DFT results

Y4Ru3Pt (P4/mmm) was studied in r²SCAN, where its calculated E_gap equals 0.00 eV.

Nb2WSe6 (C2/m, monoclinic) was studied in r2SCAN+rVV10, where its shortest Nb–Se bond length equals 2.49 Å and its shortest W–Se bond length equals 2.59 Å.